Simulation summary

When low-density a-InGaZnO4 (4.75 g/cm³) with interstitial H (168-atom sample no. 5) is calculated with r²SCAN + transition-state theory (remark: a learned potential made the glass; the activation energy is too high, to judge by measurements), the base-10 logarithm of the defect diffusivity in cm²/s at 100 °C in the +1 charge state is -20.1, the base-10 logarithm of the defect diffusivity in cm²/s at 200 °C in the +1 charge state is -16.1, the base-10 logarithm of the defect diffusivity in cm²/s at 300 °C in the +1 charge state is -13.5 and the base-10 logarithm of the defect diffusivity in cm²/s at 400 °C in the +1 charge state is -11.7.